DFT results

## Ti₂Si (space group Immm, orthorhombic)
r²SCAN results
formation energy from the elements: -0.51 eV/atom

## ordered K₁.₇₅Li₀.₂₅Pb₂O₃ (space group R3, rhombohedral)
HSE results
calculated energy band gap: 2.55 eV